Computed values

According to PBEsol, the (100) zircon LuVO<sub>4</sub> surface (3.5 Å thick film) has an E<sub>vac</sub> − E<sub>CBM</sub> of 3.84 eV. At the HSE06+D3(BJ) level, a sheet of Sc2Sb2Se3Te3 (space group Cm) (2 layers) (remark: doubtful) shows an E<sub>vac</sub> − E<sub>CBM</sub> of 3.97 eV. According to r2SCAN+D3(BJ), the (110) BeSnSb<sub>2</sub> surface (space group No. 122) (19.2 Å thick film) has an E<sub>vac</sub> − E<sub>CBM</sub> of 4.55 eV. At the HSE06 level, the (010) BaN<sub>3</sub>Cl surface (space group No. 11) (6.7 Å thick film) shows an E<sub>vac</sub> − E<sub>CBM</sub> of 1.03 eV. At the HSEsol level, the (010) surface of Cu2CdSiSe3Te (space group Cm) (8.2 Å film) shows an E<sub>vac</sub> − E<sub>CBM</sub> of 3.89 eV. According to HSE06, the (100) Rb<sub>4</sub>KF<sub>5</sub> surface (space group No. 139) (7.9 Å thick film) has an E<sub>vac</sub> − E<sub>CBM</sub> of 0.67 eV. According to MS-B86bl, the (11-20) Ca<sub>2</sub>BiSb surface (space group No. 160) (7.3 Å thick film) has an E<sub>vac</sub> − E<sub>CBM</sub> of 3.61 eV. According to HSEsol+SOC, the (100) surface of BaAl2S4 (space group I422) (7.7 Å film) has an E<sub>vac</sub> − E<sub>CBM</sub> of 2.56 eV. At the HSE06 level, the (11-20) MgZnS<sub>2</sub> surface (space group No. 156) (9.7 Å thick film) shows an E<sub>vac</sub> − E<sub>CBM</sub> of 2.90 eV. At the HISS level, the (11-20) YTlSSe surface (space group No. 186) (4.0 Å thick film) shows an E<sub>vac</sub> − E<sub>CBM</sub> of 2.55 eV. At the r²SCAN level, In substituting for Pb in a sheet of PbZnSeTe (1 in 9) (remark: doubtful) shows an E<sub>vac</sub> − E<sub>CBM</sub> of 5.27 eV. According to r²SCAN, a neutral Te vacancy in a sheet of Mo2Se3Te (36-atom cell) (remark: doubtful) has an E<sub>vac</sub> − E<sub>CBM</sub> of 4.60 eV. At the PBEsol level, the (11-20) SnGe<sub>3</sub>S<sub>2</sub>Se<sub>2</sub> surface (space group No. 160) (5.9 Å thick film) shows an E<sub>vac</sub> − E<sub>CBM</sub> of 4.16 eV. At the N12-SX level, the (001) surface of α-cristobalite SiO2 (space group P41212) (8.8 Å film) shows an E<sub>vac</sub> − E<sub>CBM</sub> of 3.65 eV. In experiments on SiO2 (phase not stated), the electron affinity is 0.9 eV. At the EV93 level, an isolated sheet of RhGaSe<sub>3</sub> shows an E<sub>vac</sub> − E<sub>CBM</sub> of 4.25 eV. At the HSE06 level, the (11-20) RhAl<sub>3</sub>S<sub>6</sub> surface (space group No. 148) (12.0 Å thick film) shows an E<sub>vac</sub> − E<sub>CBM</sub> of 5.43 eV. According to BEEF-vdW, the (100) Bi<sub>2</sub>O<sub>2</sub>Se surface (space group No. 15) (16.5 Å thick film) has an E<sub>vac</sub> − E<sub>CBM</sub> of 3.13 eV. According to HISS, the (11-20) ZnMoN<sub>2</sub> surface (space group No. 194) (5.8 Å thick film) has an E<sub>vac</sub> − E<sub>CBM</sub> of 3.35 eV. According to r2SCAN+D3(BJ), the (010) surface of InGa3N2As2 (space group Cm) (7.2 Å film) has an E<sub>vac</sub> − E<sub>CBM</sub> of 4.40 eV. At the r²SCAN level, the (110) Tl<sub>4</sub>ZrTe<sub>4</sub> surface (space group No. 12) (16.2 Å thick film) shows an E<sub>vac</sub> − E<sub>CBM</sub> of 3.77 eV. At the BLYP level, the (11-20) Li<sub>6</sub>AsSb surface (space group No. 187) (4.5 Å thick film) shows an E<sub>vac</sub> − E<sub>CBM</sub> of 1.67 eV. At the PBEsol+D3(BJ) level, an isolated sheet of Li<sub>2</sub>TeI<sub>6</sub> (space group No. 148) (1 monolayer) shows an E<sub>vac</sub> − E<sub>CBM</sub> of 4.22 eV. According to MS1, the (110) MgBeSe<sub>2</sub> surface (space group No. 122) (4.0 Å thick film) has an E<sub>vac</sub> − E<sub>CBM</sub> of 2.39 eV. At the HSE06 level, the (010) Pb<sub>4</sub>SnSSe<sub>4</sub> surface (space group No. 12) (8.5 Å thick film) shows an E<sub>vac</sub> − E<sub>CBM</sub> of 3.27 eV. According to TASK, the C<sub>Cl</sub> (q = 0) defect in a sheet of CoC<sub>4</sub>N<sub>2</sub>H<sub>4</sub>Cl<sub>2</sub> (26-atom host supercell) (remark: doubtful) has an E<sub>vac</sub> − E<sub>CBM</sub> of 3.53 eV. At the PBEsol level, the (11-20) HgGe<sub>2</sub>S<sub>2</sub> surface (space group No. 166) (3.6 Å thick film) shows an E<sub>vac</sub> − E<sub>CBM</sub> of 4.67 eV. At the HSE06 level, the (11-20) surface of In3AlAs4 (space group P3m1) (6.3 Å film) shows an E<sub>vac</sub> − E<sub>CBM</sub> of 4.07 eV. According to HSE06, the (110) surface of LaOH (space group F-43m) (11.9 Å film) has an E<sub>vac</sub> − E<sub>CBM</sub> of 0.81 eV. According to LDA, the (100) Pb<sub>7</sub>S<sub>3</sub>Se<sub>4</sub> surface (space group No. 12) (8.6 Å thick film) has an E<sub>vac</sub> − E<sub>CBM</sub> of 4.29 eV. According to HLE16, the (100) surface of RbAgH2Br4 (space group I222) (9.2 Å film) has an E<sub>vac</sub> − E<sub>CBM</sub> of 3.46 eV. At the MS2 level, a sheet of Au2BrI (remark: doubtful) shows an E<sub>vac</sub> − E<sub>CBM</sub> of 2.88 eV. At the TASK level, an isolated sheet of Mg<sub>2</sub>MnCl<sub>6</sub> shows an E<sub>vac</sub> − E<sub>CBM</sub> of 2.73 eV.